Computed values

zinc-blende Si₀.₅Ge₀.₅, F in an interstitial position, an ordered alloy, net spin 0 μB at charge +1 and 1 μB at charge 0; r²SCAN + one-dimensional multiphonon theory with HSE06 coupling (remark: the same atoms are lower as another defect; one charge is never the lowest (negative U); such values missed their lab check badly, and real capture can be far faster); σp(T = 300 K) for direct multiphonon capture of a hole at a defect of charge 0: 3.4e-16 cm²